DFT results

r2SCAN on HSE06 geometries gives Mn on Ga's site next to a vacancy of Ga in wurtzite GaN in P63mc (charge -2, spin 3/2, about Cs symmetry, nucleus: Ga with 4 N at 1.94 to 1.95 Å, 3.2 Å from the atom with the most spin, mean of 2 alike, the higher in isotropic coupling's size of 2 such) (remark: may be spin-contaminated) a quadrupole coupling eQVzz/h of ⁶⁹Ga of -3.84 MHz and a net spin on the atom (in its Voronoi cell) of 0.013 electrons.